DFT-r2SCAN gives Ni2GeSi3 (space group P-4m2) a rigidity modulus of 52 GPa and a modulus of elasticity in tension of 140 GPa. DFT-r2SCAN predicts that cubic LiPdAl2 (space group Fm-3m) has a rigidity modulus of 63 GPa and a modulus of elasticity in tension of 160 GPa. DFT-r2SCAN gives Ta4Mo3S14 (space group R3) a rigidity modulus of 28 GPa and a modulus of elasticity in tension of 68 GPa. DFT-r2SCAN gives K3VO3(O2) (space group Cm) a rigidity modulus of 14 GPa and a modulus of elasticity in tension of 36 GPa. DFT-r2SCAN gives MnIr2Al4 (space group R-3m) a rigidity modulus of 85 GPa and a modulus of elasticity in tension of 219 GPa. DFT-r2SCAN predicts that triclinic TlLu7Ge4O20 (space group P1) has a rigidity modulus of 58 GPa and a modulus of elasticity in tension of 154 GPa. DFT-r2SCAN gives orthorhombic CoNi4Sb4Te (space group Cmcm) a rigidity modulus of 54 GPa and a modulus of elasticity in tension of 140 GPa. DFT-r2SCAN gives orthorhombic Nb18N19 (space group Pmm2) a rigidity modulus of 209 GPa and a modulus of elasticity in tension of 514 GPa. r²SCAN+rVV10 gives hexagonal FrTh2As3 (space group P-6m2) a rigidity modulus of 24 GPa and a modulus of elasticity in tension of 63 GPa. DFT-r2SCAN gives tetragonal Hf2Os4SnSi (space group P4/mmm) a rigidity modulus of 125 GPa and a modulus of elasticity in tension of 323 GPa. DFT-r2SCAN gives triclinic Sr10As2Se7 (space group P-1) a rigidity modulus of 25 GPa and a modulus of elasticity in tension of 62 GPa. r²SCAN+rVV10 predicts that hexagonal Mg3ZnO4 (space group P6_3/mmc) has a rigidity modulus of 60 GPa and a modulus of elasticity in tension of 157 GPa.